Simulation summary

- adsorbed HF on bare Pd(111), molecular adsorption, coverage 0.95 nm⁻²: r²SCAN+rVV10 minimum nonbonded H(ads)···Pd(surf) distance 2.51 Å, largest change in F–H bond distance upon adsorption 0.019 Å